Simulation summary

indium phosphide (InP), P-on-In antisite defect (P_In), charge 0, atom: P with 3 P at 2.24 Å, part of the defect
functional: r²SCAN
QTAIM atomic charge of P in the ground state: 0.00 e
Δq_Bader(P) relative to the pristine bulk: 0.82 e

gallium nitride (GaN) (space group P63mc), P_N at the (10-10) IDB* inversion domain boundary, charge state 0
functional: r²SCAN
Bader charge of P at the site nearest the fault plane: -1.16 e
nearest-neighbour distance of P at the site closest to the fault plane: 2.181 Å
Bader charge on P in the bulk-like region far from the fault: -1.11 e
shortest interatomic distance to P at a site far from the fault: 2.196 Å
relaxation volume Ω_rel in the bulk-like region distant from the fault: 14.5 Å³

gallium phosphide (GaP), native P interstitial (P_i), charge state +1
functional: r²SCAN
P Bader charge (one atom, 3.3 Å from the defect center): -0.77 e
mean Bader charge on 2 P atoms at 3.6 Å from the defect centre: -0.78 e
mean Bader charge on 2 Ga atoms at 3.8 Å from the defect centre: 0.80 e
P Bader charge (one atom, 4.0 Å from the defect center): -0.77 e
mean Bader charge on 2 Ga atoms at 4.0 Å from the defect centre: 0.78 e
Ga Bader charge (one atom, 4.8 Å from the defect center): 0.81 e

β-silicon nitride, P-P pair (P_Si–P_Si), charge -2, atom: P with 2 N at 1.79 to 1.80 Å and 1 Si at 2.23 Å, part of the defect
functional: r²SCAN
QTAIM atomic charge of P in the ground state: 0.63 e

α-cristobalite SiO2(101) with 4.9 Q³ silanols/nm², P atom (in a molecule with no bond to the surface; bonded to 3 O and C) of intact adsorbed BuPO3H2, surface coverage 0.61 nm⁻²
functional: r2SCAN on r2SCAN+rVV10 geometries
atoms-in-molecules (AIM) charge on P in the ground state: 3.48 e
final-state partial charge on P from Bader analysis, including the charge of the core hole: 2.78 e
adsorbate's uptake of Bader electrons in response to core ionisation (overstates the charge transfer): 0.10

ruthenium (Ru) (space group P63/mmc), brittle cleavage along a (0001) sheet of P solutes occupying Ru lattice sites, phosphorus sheet concentration 3.95/nm², equivalent to 1 in every 4 primitive planar cells, neutral supercell, to be split at an interlayer distance of 2.13 Å, P in the still intact crystal
functional: r²SCAN
Bader charge on P: -0.25 e
nearest P–Ru separation: 2.489 Å
expansion perpendicular to the sheet: -0.05 Å